Crystal & Space group & System & Functional & Result \\
\hline
Sb$_{2}$Te$_{3}$ (antimony(III) telluride) & R$\bar{3}$m & isolated sheet, 2 monolayers & PBE+D3(BJ) & ionisation energy 4.64 eV \\
GaIn$_{3}$P$_{4}$ & Amm2 & lead-on-gallium substitution, biaxial ε$_{∥}$ = -0.75% on (001), doping level 1/4 & PET-OMat-S (machine-learned potential) & ΔE$_{sub}$ 1.55 eV \\